Relaxed structures from a DFT study of CH3C(CH2)CH3 adsorbed on Si-terminated tetragonal WSi2(112) precovered with 7.2 N per nm²

They can include metastable forms and reference structures, such as a clean host or a free molecule. Learned potentials proposed many of the starting structures, and made any amorphous part.

A slab (N9Si60W24), relaxed in rev-vdW-DF2 with the first 48 atoms held:
93
Lattice="12.8777 0 0 -3.2607 9.6582 0 0 0 22.5" pbc="T T F"
Si 3.079 3.092 6
Si 9.518 3.092 6
Si -0.154 6.311 6
Si 6.285 6.311 6
Si 3.051 9.531 6
Si 9.49 9.531 6
Si 5.51 2.3 6.67
Si 11.949 2.3 6.67
Si 2.276 5.519 6.67
Si 8.715 5.519 6.67
Si -0.957 8.739 6.67
Si 5.482 8.739 6.67
W 1.479 1.485 7.322
W 7.918 1.485 7.322
W 4.685 4.705 7.322
W 11.124 4.705 7.322
W 1.451 7.924 7.322
W 7.89 7.924 7.322
Si 3.887 0.671 7.973
Si 10.326 0.671 7.973
Si 0.654 3.89 7.973
Si 7.093 3.89 7.973
Si 3.86 7.109 7.973
Si 10.299 7.109 7.973
Si 3.085 3.098 8.643
Si 9.524 3.098 8.643
Si -0.148 6.317 8.643
Si 6.29 6.317 8.643
Si 3.057 9.537 8.643
Si 9.496 9.537 8.643
W 5.493 2.283 9.294
W 11.932 2.283 9.294
W 2.26 5.503 9.294
W 8.699 5.503 9.294
W -0.973 8.722 9.294
W 5.465 8.722 9.294
Si 1.462 1.468 9.946
Si 7.901 1.468 9.946
Si 4.668 4.688 9.946
Si 11.107 4.688 9.946
Si 1.435 7.907 9.946
Si 7.874 7.907 9.946
Si 3.893 0.676 10.616
Si 10.332 0.676 10.616
Si 0.66 3.896 10.616
Si 7.099 3.896 10.616
Si 3.866 7.115 10.616
Si 10.304 7.115 10.616
W 3.058 3.072 11.251
W 9.487 3.117 11.334
W -0.133 6.295 11.348
W 6.294 6.317 11.263
W 9.485 9.517 11.264
W 3.05 9.525 11.375
Si 5.486 2.281 11.93
Si 11.91 2.313 11.938
Si 2.285 5.484 11.929
Si 8.694 5.577 11.869
Si -0.93 8.702 11.912
Si 5.493 8.742 11.951
Si 4.665 4.714 12.41
Si 1.455 1.458 12.481
Si 7.924 7.993 12.548
Si 11.182 4.757 12.705
Si 7.963 1.549 12.773
Si 1.529 7.958 12.787
W 3.864 0.718 13.218
W 0.686 3.801 13.233
W 6.976 3.984 13.198
W 3.928 7.086 13.202
W 10.326 7.15 13.211
W 10.373 0.724 13.261
Si 9.394 3.584 13.937
Si -3.118 9.413 13.858
Si 0.208 6.198 14.029
Si 6.437 0.074 14.07
Si 2.693 2.681 14.134
Si 5.919 6.008 14.076
Si 5.302 2.846 14.64
Si 5.901 8.6 14.615
Si -0.858 8.805 14.552
Si 11.955 2.37 14.672
N 8.368 4.718 14.709
Si 3.023 5.309 14.717
N 11.967 0.633 14.813
N 10.219 2.371 14.761
Si 8.512 6.45 14.814
N -1.01 7.107 14.794
N 5.307 1.113 14.858
N 1.306 5.212 14.891
N 4.171 8.584 14.871
N 3.764 3.708 15.084
N 6.866 7.091 15.094

A slab (N9Si60W24), relaxed in rev-vdW-DF2 with the first 48 atoms held:
93
Lattice="12.8777 0 0 -3.2607 9.6582 0 0 0 22.5" pbc="T T F"
Si 3.079 3.092 6
Si 9.518 3.092 6
Si -0.154 6.311 6
Si 6.285 6.311 6
Si 3.051 9.531 6
Si 9.49 9.531 6
Si 5.51 2.3 6.67
Si 11.949 2.3 6.67
Si 2.276 5.519 6.67
Si 8.715 5.519 6.67
Si -0.957 8.739 6.67
Si 5.482 8.739 6.67
W 1.479 1.485 7.322
W 7.918 1.485 7.322
W 4.685 4.705 7.322
W 11.124 4.705 7.322
W 1.451 7.924 7.322
W 7.89 7.924 7.322
Si 3.887 0.671 7.973
Si 10.326 0.671 7.973
Si 0.654 3.89 7.973
Si 7.093 3.89 7.973
Si 3.86 7.109 7.973
Si 10.299 7.109 7.973
Si 3.085 3.098 8.643
Si 9.524 3.098 8.643
Si -0.148 6.317 8.643
Si 6.29 6.317 8.643
Si 3.057 9.537 8.643
Si 9.496 9.537 8.643
W 5.493 2.283 9.294
W 11.932 2.283 9.294
W 2.26 5.503 9.294
W 8.699 5.503 9.294
W -0.973 8.722 9.294
W 5.465 8.722 9.294
Si 1.462 1.468 9.946
Si 7.901 1.468 9.946
Si 4.668 4.688 9.946
Si 11.107 4.688 9.946
Si 1.435 7.907 9.946
Si 7.874 7.907 9.946
Si 3.893 0.676 10.616
Si 10.332 0.676 10.616
Si 0.66 3.896 10.616
Si 7.099 3.896 10.616
Si 3.866 7.115 10.616
Si 10.304 7.115 10.616
W 3.073 3.086 11.221
W 6.279 6.305 11.221
W 9.485 9.524 11.222
W 9.518 3.094 11.386
W -0.155 6.314 11.386
W 3.051 9.533 11.386
Si 5.496 2.306 11.935
Si 11.954 2.287 11.937
Si 2.282 5.507 11.937
Si 8.702 5.525 11.935
Si -0.97 8.745 11.935
Si 5.488 8.726 11.937
Si 1.485 1.492 12.409
Si 4.691 4.712 12.409
Si 7.896 7.931 12.409
Si 7.985 1.552 12.802
Si 11.191 4.771 12.801
Si 1.518 7.991 12.802
W 10.394 0.619 13.209
W 3.833 0.738 13.21
W 0.722 3.838 13.208
W 7.038 3.957 13.21
W 3.927 7.058 13.208
W 10.244 7.176 13.21
Si 6.492 0.058 14.075
Si 2.696 2.71 14.126
Si 9.697 3.277 14.075
Si 5.901 5.929 14.126
Si 0.025 6.498 14.075
Si 9.107 9.148 14.125
Si -0.396 2.077 14.646
Si 2.808 5.296 14.646
Si 6.015 8.516 14.647
Si 5.284 2.843 14.654
Si 8.49 6.062 14.653
Si -1.182 9.284 14.655
N 5.319 1.087 14.836
N 10.728 2.11 14.839
N 8.524 4.306 14.835
N 1.053 5.329 14.839
N -1.148 7.528 14.835
N 4.26 8.548 14.839
N 0.51 0.513 15.103
N 3.715 3.733 15.103
N 6.92 6.953 15.103

A slab (N9Si60W24), relaxed in rev-vdW-DF2 with the first 48 atoms held:
93
Lattice="12.8777 0 0 -3.2607 9.6582 0 0 0 22.5" pbc="T T F"
Si 3.079 3.092 6
Si 9.518 3.092 6
Si -0.154 6.311 6
Si 6.285 6.311 6
Si 3.051 9.531 6
Si 9.49 9.531 6
Si 5.51 2.3 6.67
Si 11.949 2.3 6.67
Si 2.276 5.519 6.67
Si 8.715 5.519 6.67
Si -0.957 8.739 6.67
Si 5.482 8.739 6.67
W 1.479 1.485 7.322
W 7.918 1.485 7.322
W 4.685 4.705 7.322
W 11.124 4.705 7.322
W 1.451 7.924 7.322
W 7.89 7.924 7.322
Si 3.887 0.671 7.973
Si 10.326 0.671 7.973
Si 0.654 3.89 7.973
Si 7.093 3.89 7.973
Si 3.86 7.109 7.973
Si 10.299 7.109 7.973
Si 3.085 3.098 8.643
Si 9.524 3.098 8.643
Si -0.148 6.317 8.643
Si 6.29 6.317 8.643
Si 3.057 9.537 8.643
Si 9.496 9.537 8.643
W 5.493 2.283 9.294
W 11.932 2.283 9.294
W 2.26 5.503 9.294
W 8.699 5.503 9.294
W -0.973 8.722 9.294
W 5.465 8.722 9.294
Si 1.462 1.468 9.946
Si 7.901 1.468 9.946
Si 4.668 4.688 9.946
Si 11.107 4.688 9.946
Si 1.435 7.907 9.946
Si 7.874 7.907 9.946
Si 3.893 0.676 10.616
Si 10.332 0.676 10.616
Si 0.66 3.896 10.616
Si 7.099 3.896 10.616
Si 3.866 7.115 10.616
Si 10.304 7.115 10.616
W 9.468 9.521 11.197
W 3.083 3.082 11.266
W 6.287 6.31 11.267
W 9.528 3.095 11.381
W -0.14 6.298 11.357
W 3.041 9.558 11.365
Si 5.5 2.338 11.898
Si 11.941 2.256 11.921
Si 2.293 5.491 11.912
Si -1.003 8.718 11.931
Si 5.473 8.742 11.931
Si 8.716 5.522 11.952
Si 1.459 1.467 12.403
Si 4.722 4.748 12.523
Si 7.925 7.934 12.472
Si 11.174 4.774 12.748
Si 1.503 7.985 12.73
Si 7.984 1.567 12.78
W 3.784 0.732 13.209
W 0.708 3.825 13.227
W 7.082 3.985 13.229
W 3.891 7.087 13.174
W 10.307 7.136 13.228
W 10.389 0.573 13.278
Si 6.205 6.326 13.891
Si 6.282 0.195 13.995
Si 0.099 6.496 14.014
Si 2.702 2.728 14.095
Si 9.862 3.117 14.056
Si 8.581 5.742 14.542
Si 5.633 8.63 14.548
Si -1.198 9.215 14.603
Si -0.204 1.958 14.671
Si 2.843 5.361 14.668
Si 8.811 8.812 14.65
N 5.222 1.308 14.779
N 10.934 1.992 14.828
Si 5.326 3.05 14.753
N 1.087 5.307 14.799
N -1.103 7.466 14.785
N 3.917 8.626 14.781
N 8.695 4.063 14.886
N 0.472 0.319 15.083
N 3.704 3.792 15.073
N 9.05 7.214 15.263

A slab (N9Si60W24), relaxed in rev-vdW-DF2 with the first 48 atoms held:
93
Lattice="12.8777 0 0 -3.2607 9.6582 0 0 0 22.5" pbc="T T F"
Si 3.079 3.092 6
Si 9.518 3.092 6
Si -0.154 6.311 6
Si 6.285 6.311 6
Si 3.051 9.531 6
Si 9.49 9.531 6
Si 5.51 2.3 6.67
Si 11.949 2.3 6.67
Si 2.276 5.519 6.67
Si 8.715 5.519 6.67
Si -0.957 8.739 6.67
Si 5.482 8.739 6.67
W 1.479 1.485 7.322
W 7.918 1.485 7.322
W 4.685 4.705 7.322
W 11.124 4.705 7.322
W 1.451 7.924 7.322
W 7.89 7.924 7.322
Si 3.887 0.671 7.973
Si 10.326 0.671 7.973
Si 0.654 3.89 7.973
Si 7.093 3.89 7.973
Si 3.86 7.109 7.973
Si 10.299 7.109 7.973
Si 3.085 3.098 8.643
Si 9.524 3.098 8.643
Si -0.148 6.317 8.643
Si 6.29 6.317 8.643
Si 3.057 9.537 8.643
Si 9.496 9.537 8.643
W 5.493 2.283 9.294
W 11.932 2.283 9.294
W 2.26 5.503 9.294
W 8.699 5.503 9.294
W -0.973 8.722 9.294
W 5.465 8.722 9.294
Si 1.462 1.468 9.946
Si 7.901 1.468 9.946
Si 4.668 4.688 9.946
Si 11.107 4.688 9.946
Si 1.435 7.907 9.946
Si 7.874 7.907 9.946
Si 3.893 0.676 10.616
Si 10.332 0.676 10.616
Si 0.66 3.896 10.616
Si 7.099 3.896 10.616
Si 3.866 7.115 10.616
Si 10.304 7.115 10.616
W 6.261 6.306 11.203
W 3.08 3.088 11.264
W 3.065 9.54 11.342
W 9.498 9.514 11.265
W 9.52 3.095 11.38
W -0.165 6.326 11.382
Si 5.504 2.3 11.922
Si 11.967 2.271 11.95
Si 2.278 5.507 11.946
Si 5.481 8.714 11.902
Si -0.965 8.761 11.883
Si 8.656 5.502 11.951
Si 7.864 7.926 12.407
Si 1.523 1.515 12.516
Si 4.697 4.731 12.46
Si 1.535 7.958 12.706
Si 7.997 1.597 12.789
Si 11.187 4.74 12.775
W 10.391 0.629 13.218
W 3.88 0.697 13.195
W 0.739 3.863 13.201
W 3.902 7.087 13.235
W 10.183 7.165 13.236
W 7.013 3.959 13.258
Si 3.08 2.994 13.898
Si -0.121 6.643 14.018
Si 3.387 9.626 13.955
Si 9.688 3.284 14.093
Si 9.106 9.177 14.108
Si 2.49 5.353 14.515
Si -0.425 2.136 14.639
Si 5.383 2.511 14.555
Si 8.38 6.012 14.569
Si 5.609 5.572 14.672
N -1.25 7.747 14.735
N 4.418 8.481 14.729
Si 6.166 8.468 14.694
N 5.398 0.793 14.787
Si -1.15 9.503 14.757
N 10.713 2.131 14.871
N 8.499 4.28 14.867
N 0.821 5.5 14.883
N 0.493 0.581 15.083
N 6.796 6.823 15.1
N 3.983 5.823 15.21

A slab (C4H8N9Si60W24), relaxed in rev-vdW-DF2 with the first 48 atoms held:
105
Lattice="12.8777 0 0 -3.2607 9.6582 0 0 0 25" pbc="T T F"
Si 3.079 3.092 6
Si 9.518 3.092 6
Si -0.154 6.311 6
Si 6.285 6.311 6
Si 3.051 9.531 6
Si 9.49 9.531 6
Si 5.51 2.3 6.67
Si 11.949 2.3 6.67
Si 2.276 5.519 6.67
Si 8.715 5.519 6.67
Si -0.957 8.739 6.67
Si 5.482 8.739 6.67
W 1.479 1.485 7.322
W 7.918 1.485 7.322
W 4.685 4.705 7.322
W 11.124 4.705 7.322
W 1.451 7.924 7.322
W 7.89 7.924 7.322
Si 3.887 0.671 7.973
Si 10.326 0.671 7.973
Si 0.654 3.89 7.973
Si 7.093 3.89 7.973
Si 3.86 7.109 7.973
Si 10.299 7.109 7.973
Si 3.085 3.098 8.643
Si 9.524 3.098 8.643
Si -0.148 6.317 8.643
Si 6.29 6.317 8.643
Si 3.057 9.537 8.643
Si 9.496 9.537 8.643
W 5.493 2.283 9.294
W 11.932 2.283 9.294
W 2.26 5.503 9.294
W 8.699 5.503 9.294
W -0.973 8.722 9.294
W 5.465 8.722 9.294
Si 1.462 1.468 9.946
Si 7.901 1.468 9.946
Si 4.668 4.688 9.946
Si 11.107 4.688 9.946
Si 1.435 7.907 9.946
Si 7.874 7.907 9.946
Si 3.893 0.676 10.616
Si 10.332 0.676 10.616
Si 0.66 3.896 10.616
Si 7.099 3.896 10.616
Si 3.866 7.115 10.616
Si 10.304 7.115 10.616
W 6.288 6.297 11.234
W 9.5 9.511 11.198
W 3.054 3.094 11.279
W 9.507 3.113 11.345
W -0.135 6.312 11.356
W 3.071 9.558 11.371
Si 5.475 2.29 11.923
Si 11.915 2.32 11.925
Si 2.285 5.55 11.905
Si -0.921 8.732 11.92
Si 8.689 5.503 11.965
Si 5.518 8.69 11.977
Si 4.672 4.744 12.426
Si 1.405 1.426 12.518
Si 8.089 1.413 12.483
Si 7.947 7.928 12.48
Si 11.118 4.713 12.756
Si 1.564 8.062 12.845
W 10.482 0.617 13.168
W 3.785 0.746 13.234
W 0.66 3.835 13.208
W 3.944 7.116 13.241
W 10.32 7.161 13.211
W 6.963 3.918 13.266
Si 9.455 9.441 13.742
Si 0.135 6.406 13.959
Si 2.617 2.702 14.148
Si 5.949 5.994 14.082
N 7.751 1.988 14.17
Si 9.246 3.025 14.342
Si 6.723 0.51 14.401
Si 6.021 8.55 14.595
Si -0.588 2.093 14.71
Si 5.158 2.96 14.692
N 1.172 5.245 14.736
Si 8.571 6.156 14.717
Si -1.158 9.067 14.744
Si 2.924 5.398 14.753
N -1.061 7.294 14.799
N 5.216 1.205 14.887
N 10.539 2.079 14.877
N 8.449 4.444 14.909
N 4.301 8.747 14.892
N 3.622 3.779 15.129
N 6.977 6.996 15.074
C 0.417 1.47 16.281
C 1.208 0.113 16.394
H 8.945 8.632 16.36
H 1.111 2.31 16.471
H -2.526 7.701 16.949
C 9.88 8.696 16.941
H 3.117 1.035 17
H -0.303 1.488 17.121
C 2.382 0.306 17.376
H -0.35 9.013 17.553
H 9.594 8.953 17.976
H 2.005 0.667 18.349

A slab (C4H8N9Si60W24), relaxed in rev-vdW-DF2 with the first 48 atoms held:
105
Lattice="12.8777 0 0 -3.2607 9.6582 0 0 0 25" pbc="T T F"
Si 3.079 3.092 6
Si 9.518 3.092 6
Si -0.154 6.311 6
Si 6.285 6.311 6
Si 3.051 9.531 6
Si 9.49 9.531 6
Si 5.51 2.3 6.67
Si 11.949 2.3 6.67
Si 2.276 5.519 6.67
Si 8.715 5.519 6.67
Si -0.957 8.739 6.67
Si 5.482 8.739 6.67
W 1.479 1.485 7.322
W 7.918 1.485 7.322
W 4.685 4.705 7.322
W 11.124 4.705 7.322
W 1.451 7.924 7.322
W 7.89 7.924 7.322
Si 3.887 0.671 7.973
Si 10.326 0.671 7.973
Si 0.654 3.89 7.973
Si 7.093 3.89 7.973
Si 3.86 7.109 7.973
Si 10.299 7.109 7.973
Si 3.085 3.098 8.643
Si 9.524 3.098 8.643
Si -0.148 6.317 8.643
Si 6.29 6.317 8.643
Si 3.057 9.537 8.643
Si 9.496 9.537 8.643
W 5.493 2.283 9.294
W 11.932 2.283 9.294
W 2.26 5.503 9.294
W 8.699 5.503 9.294
W -0.973 8.722 9.294
W 5.465 8.722 9.294
Si 1.462 1.468 9.946
Si 7.901 1.468 9.946
Si 4.668 4.688 9.946
Si 11.107 4.688 9.946
Si 1.435 7.907 9.946
Si 7.874 7.907 9.946
Si 3.893 0.676 10.616
Si 10.332 0.676 10.616
Si 0.66 3.896 10.616
Si 7.099 3.896 10.616
Si 3.866 7.115 10.616
Si 10.304 7.115 10.616
W 3.062 3.073 11.2
W 9.512 3.091 11.222
W 6.282 6.311 11.244
W -0.152 6.328 11.304
W 9.509 9.517 11.259
W 3.08 9.579 11.408
Si 5.431 2.294 11.942
Si 11.942 2.322 11.946
Si 2.231 5.512 11.912
Si -0.939 8.719 11.91
Si 8.671 5.463 11.985
Si 5.501 8.704 11.987
Si 4.645 4.736 12.391
Si 8.149 1.462 12.53
Si 7.941 7.949 12.528
Si 1.543 1.527 12.583
Si 11.112 4.655 12.648
Si 1.495 7.992 12.755
W 3.814 0.715 13.249
W 10.488 0.68 13.217
W 0.686 3.865 13.177
W 3.874 7.112 13.232
W 10.303 7.085 13.223
W 6.887 3.943 13.27
Si -3.123 9.377 13.796
Si -0.085 6.033 13.908
Si 5.846 5.997 14.135
N 7.614 2.005 14.196
Si 6.591 0.448 14.255
Si 2.771 5.045 14.329
Si -0.834 8.727 14.501
Si 5.073 2.898 14.632
Si 5.961 8.609 14.613
N 12.043 0.665 14.744
N 10.365 2.417 14.712
Si 2.176 2.508 14.789
Si 8.882 3.057 14.791
Si 8.475 6.243 14.773
N 4.211 8.711 14.811
N 5.147 1.168 14.911
Si -0.783 2.428 14.943
N -0.995 7.07 14.897
N 3.557 3.626 15.083
N 8.2 4.553 15.058
N 6.88 7.058 15.079
H 1.309 0.899 16.523
C 1.38 1.998 16.467
H 0.719 4.688 16.496
C -0.024 2.63 16.697
C 0.097 4.08 17.169
H -0.889 4.571 17.234
H 2.088 2.316 17.256
H 11.9 0.779 17.377
C 12.046 1.815 17.716
H 11.053 2.265 17.881
H 0.557 4.115 18.173
H -0.311 1.793 18.689

A slab (C4H8N9Si60W24), relaxed in rev-vdW-DF2 with the first 48 atoms held:
105
Lattice="12.8777 0 0 -3.2607 9.6582 0 0 0 25" pbc="T T F"
Si 3.079 3.092 6
Si 9.518 3.092 6
Si -0.154 6.311 6
Si 6.285 6.311 6
Si 3.051 9.531 6
Si 9.49 9.531 6
Si 5.51 2.3 6.67
Si 11.949 2.3 6.67
Si 2.276 5.519 6.67
Si 8.715 5.519 6.67
Si -0.957 8.739 6.67
Si 5.482 8.739 6.67
W 1.479 1.485 7.322
W 7.918 1.485 7.322
W 4.685 4.705 7.322
W 11.124 4.705 7.322
W 1.451 7.924 7.322
W 7.89 7.924 7.322
Si 3.887 0.671 7.973
Si 10.326 0.671 7.973
Si 0.654 3.89 7.973
Si 7.093 3.89 7.973
Si 3.86 7.109 7.973
Si 10.299 7.109 7.973
Si 3.085 3.098 8.643
Si 9.524 3.098 8.643
Si -0.148 6.317 8.643
Si 6.29 6.317 8.643
Si 3.057 9.537 8.643
Si 9.496 9.537 8.643
W 5.493 2.283 9.294
W 11.932 2.283 9.294
W 2.26 5.503 9.294
W 8.699 5.503 9.294
W -0.973 8.722 9.294
W 5.465 8.722 9.294
Si 1.462 1.468 9.946
Si 7.901 1.468 9.946
Si 4.668 4.688 9.946
Si 11.107 4.688 9.946
Si 1.435 7.907 9.946
Si 7.874 7.907 9.946
Si 3.893 0.676 10.616
Si 10.332 0.676 10.616
Si 0.66 3.896 10.616
Si 7.099 3.896 10.616
Si 3.866 7.115 10.616
Si 10.304 7.115 10.616
W 3.051 3.082 11.203
W 9.491 3.113 11.345
W -0.129 6.306 11.331
W 6.301 6.305 11.272
W 9.494 9.521 11.262
W 3.057 9.527 11.37
Si 5.449 2.276 11.946
Si 11.942 2.298 11.929
Si 2.293 5.481 11.884
Si 8.71 5.57 11.862
Si -0.94 8.726 11.91
Si 5.492 8.735 11.951
Si 4.647 4.703 12.413
Si 7.929 7.986 12.545
Si 1.536 1.537 12.587
Si 11.236 4.72 12.713
Si 7.958 1.546 12.777
Si 1.535 8.009 12.781
W 0.697 3.795 13.237
W 6.964 3.976 13.214
W 3.924 7.085 13.212
W 10.343 7.128 13.208
W 3.844 0.721 13.257
W 10.374 0.713 13.265
Si -3.085 9.41 13.812
Si 9.455 3.566 13.926
Si 0.266 6.242 13.917
Si 6.447 0.092 14.079
Si 5.914 5.996 14.091
Si -0.843 8.77 14.542
Si 5.205 2.817 14.569
Si 5.912 8.585 14.603
N 11.933 0.563 14.733
N 8.367 4.69 14.66
N 1.351 5.144 14.707
Si 3.097 5.238 14.697
Si 2.351 2.422 14.778
N 10.275 2.361 14.759
Si 8.524 6.432 14.811
N -0.963 7.067 14.77
N 5.303 1.105 14.886
N 4.18 8.582 14.864
Si 12.016 2.297 14.984
N 3.694 3.623 15.078
N 6.875 7.079 15.095
C 1.478 2.01 16.465
H 1.521 0.915 16.604
C 0.01 2.486 16.703
H 0.427 4.646 16.657
H 2.132 2.437 17.249
H 12.183 0.483 17.287
C -0.067 3.896 17.288
H -1.116 4.205 17.43
C 12.172 1.516 17.664
H 11.122 1.813 17.817
H 0.421 3.914 18.278
H -0.202 1.536 18.646

A slab (N9Si60W24), relaxed in rev-vdW-DF2 with the first 48 atoms held:
93
Lattice="12.8777 0 0 -3.2607 9.6582 0 0 0 25" pbc="T T F"
Si 3.079 3.092 6
Si 9.518 3.092 6
Si -0.154 6.311 6
Si 6.285 6.311 6
Si 3.051 9.531 6
Si 9.49 9.531 6
Si 5.51 2.3 6.67
Si 11.949 2.3 6.67
Si 2.276 5.519 6.67
Si 8.715 5.519 6.67
Si -0.957 8.739 6.67
Si 5.482 8.739 6.67
W 1.479 1.485 7.322
W 7.918 1.485 7.322
W 4.685 4.705 7.322
W 11.124 4.705 7.322
W 1.451 7.924 7.322
W 7.89 7.924 7.322
Si 3.887 0.671 7.973
Si 10.326 0.671 7.973
Si 0.654 3.89 7.973
Si 7.093 3.89 7.973
Si 3.86 7.109 7.973
Si 10.299 7.109 7.973
Si 3.085 3.098 8.643
Si 9.524 3.098 8.643
Si -0.148 6.317 8.643
Si 6.29 6.317 8.643
Si 3.057 9.537 8.643
Si 9.496 9.537 8.643
W 5.493 2.283 9.294
W 11.932 2.283 9.294
W 2.26 5.503 9.294
W 8.699 5.503 9.294
W -0.973 8.722 9.294
W 5.465 8.722 9.294
Si 1.462 1.468 9.946
Si 7.901 1.468 9.946
Si 4.668 4.688 9.946
Si 11.107 4.688 9.946
Si 1.435 7.907 9.946
Si 7.874 7.907 9.946
Si 3.893 0.676 10.616
Si 10.332 0.676 10.616
Si 0.66 3.896 10.616
Si 7.099 3.896 10.616
Si 3.866 7.115 10.616
Si 10.304 7.115 10.616
W 3.058 3.072 11.252
W 9.487 3.117 11.333
W -0.133 6.295 11.348
W 6.294 6.316 11.264
W 9.485 9.517 11.264
W 3.05 9.526 11.375
Si 5.487 2.281 11.93
Si 11.91 2.312 11.938
Si 2.285 5.485 11.928
Si 8.694 5.577 11.869
Si -0.93 8.702 11.913
Si 5.493 8.741 11.951
Si 4.665 4.714 12.411
Si 1.455 1.457 12.482
Si 7.924 7.993 12.548
Si 11.183 4.757 12.705
Si 7.963 1.549 12.772
Si 1.529 7.959 12.787
W 3.865 0.718 13.218
W 0.685 3.801 13.233
W 6.976 3.985 13.198
W 3.928 7.086 13.202
W 10.326 7.15 13.211
W 10.373 0.724 13.261
Si 9.394 3.585 13.936
Si -3.116 9.413 13.86
Si 0.208 6.198 14.028
Si 6.437 0.074 14.07
Si 2.694 2.681 14.133
Si 5.919 6.009 14.076
Si 5.302 2.846 14.641
Si 5.902 8.6 14.615
Si -0.856 8.806 14.553
Si 11.955 2.37 14.673
N 8.367 4.719 14.707
Si 3.023 5.309 14.718
N 11.966 0.632 14.812
N 10.219 2.372 14.759
Si 8.511 6.451 14.814
N -1.011 7.107 14.793
N 5.307 1.113 14.858
N 1.306 5.212 14.889
N 4.171 8.584 14.871
N 3.764 3.708 15.085
N 6.865 7.092 15.094
